Simulation summary

a collision-limit estimate on ωB97M(2)//PBE0-D3(BJ) gives the gas-phase reaction ScCl3 → ScCl2 + Cl (remark: not checked against measurements) a log10 of an upper bound on the high-pressure rate constant in s⁻¹ at 200 °C of -37.6, a log10 of an upper bound on the high-pressure rate constant in s⁻¹ at 300 °C of -28.0 and a log10 of an upper bound on the high-pressure rate constant in s⁻¹ at 400 °C of -21.3. r2SCAN meta-GGA predicts that the (111) ISF in fcc Cu0.917Al0.083 solid solution with random site occupancy (without solute segregation) (remark: this method missed its lab check) has a specific fault energy of 5.4 mJ/m². HSE06 on r2SCAN geometries gives a Zn atom (bonded to 4 O; 3.35 Å from the defect) at interstitial H (charge -1; as H on metal; nearest metals Ga at 1.6 Å, Ga at 2.0 Å, Ga at 2.8 Å, Zn at 3.3 Å and In at 3.4 Å) in a-InGaZnO4 (low density, 4.75 g/cc) (remark: such values missed their lab check; a learned potential made the glass; usually not the lowest form at this charge) a C_Q(⁶⁷Zn) of -19.3 MHz. transition-state theory on HSE06-D3(BJ)//r2SCAN+rVV10 gives acetic acid adsorbed on W native oxide, modeled as a-WO3 with 4.1 OH/nm² (1.46 nm² of surface per supercell) (remark: not checked against measurements; one patch of a glass that a learned potential made) an Arrhenius activation energy for molecular desorption (250 °C) of 0.88 eV, a log10 of the molecular desorption rate constant in s⁻¹ at 150 °C of 7.1, a log10 of the molecular desorption rate constant in s⁻¹ at 250 °C of 9.2, a log10 of the molecular desorption rate constant in s⁻¹ at 350 °C of 10.5 and a log10 of the molecular desorption rate constant in s⁻¹ at 450 °C of 11.5.